Calculated properties

B2 caesium chloride(110) surface, film 5.8 angstroms in thickness by PBEsol -> average nearest-neighbor distance 3.420 Å, slab thickness d between the centres of the outermost atoms 2.780 Å, shortest interatomic distance 3.420 Å
monoclinic Pt4 S2 Sb1 Se5 (Cm, no. 8), small pair separation by PBE+D3(BJ) -> electronic density of states near the Fermi level (within about 0.4 eV) 0.251 states/eV per atom, binding energy Eb of the defect pair (negative for attraction) -0.127 eV